Computed values

When a free-standing 0.69 nm thick (100) film of Co (Fm-3m) (4 atomic layers) is calculated with PBEsol (remark: a lower magnetic state may have been missed), the density of states at the Fermi level is 1.27 states/(eV atom).
When randomly placed Cl atoms on Ir sites in IrAl (Pm-3m) (2.8 per 100 lattice sites, or 6% of the Ir sites) is calculated with PBEsol (remark: many defects may have changed form on relaxing), the density of states at the Fermi level is 0.17 states/(eV atom).